Calculated properties

triclinic Ni7PdSi8 (P-1), B at infinite dilution by r²SCAN -> solution energy of B on the Si site 1.15 eV, Si-site substitutional solution enthalpy of B at solute saturation 1.18 eV, volume change per B atom substituting for Si -6.8 Å^3